Simulation summary

Compound & Space group & System & Theory & Volume per atom [Å³ per atom] \\
\hline
Ag4AsF & No. 166 & - & PET-MAD-S 1.6 (machine-learned potential) & 17 \\
GaBPSb & No. 160 & - & optB88-vdW & 20 \\
FeCo3PtNi3 & P-4m2 & +1.6% uniaxial strain along [001] & MACE-MPA-0 (machine-learned potential) & 12 \\
ordered W0.25Mo0.75 & No. 10 & -2.4% strain applied along the [001] axis & PBEsol & 15 \\
Al2TaTi & No. 123 & - & r²SCAN+rVV10 & 16 \\
thallium monosulfide & No. 140 & - & PET-OMAD-S (machine-learned potential) & 24 \\
ordered Sn0.5Ge0.5 & No. 156 & (0001)-plane biaxial strain: +1% & PBEsol & 29 \\
LaSc2LuO6 & R32 & - & PBE & 13 \\